First-principles data

Task: estimate the r2SCAN result for the (041) surface of CaY2Ge4O12 [Cmme].
Answer: surface energy 1.3 J/m2

Task: estimate the r²SCAN+rVV10 result for HfNb2Mo [Immm].
Answer: width of the photon-energy interval showing hyperbolic behaviour 0.00 eV, chroma C* 3, lightness in CIE L*a*b* colour space 79, red–green coordinate a* 2, color coordinate b* 3 and smallest principal plasma frequency ħω_p 5.38 eV